Calculated properties

## NbCoPd [Imm2]
PET-OMat-S (machine-learned potential) results
remark: doubtful; without LO-TO splitting
highest Γ-point phonon frequency: 215 cm⁻¹